Simulation summary

Ba4PoTe3 [Pm-3m], +2.4% biaxial strain in the (001) plane, other dimensions held by TASK → theoretical band gap 3.1 eV
SrLaAgS3 [C2/m] by GGA-PBEsol → theoretical band gap 0.9 eV
LiScO2 [I41/amd] by B3PW91 → theoretical band gap 6.0 eV
antiperovskite Ba3SnO [Pm-3m] by B3PW91 → theoretical band gap 0.0 eV